PET-OMat-S (machine-learned potential) predicts that ordered Zr1.5Ti1.5Hg (R32) (+1% biaxial strain in the (10-10) plane) has an energy relative to the unstrained structure of 2.432 meV/atom and a direction-averaged in-plane stress σ_ip (positive for tension) of 1.910 GPa.

MACE-MPA-0 (machine-learned potential) predicts that MnSbO3 (R3m) (-3% biaxial strain in the (0001) plane) has an energy relative to the unstrained structure of 16.46 meV/atom and a direction-averaged in-plane stress σ_ip (positive for tension) of -7.090 GPa.

SevenNet-l3i5 (machine-learned potential) gives NbSi6VW (P2) (-0.8% uniaxial strain along [001]) an energy relative to the unstrained structure of 0.519 meV/atom and a tension-positive uniaxial stress of -1.509 GPa.

r2SCAN predicts that O2Si (I4/mmm) (+1.5% biaxial strain in the (001) plane, other dimensions held) has an energy relative to the unstrained structure of 6.289 meV/atom and a direction-averaged in-plane stress σ_ip (positive for tension) of 4.135 GPa.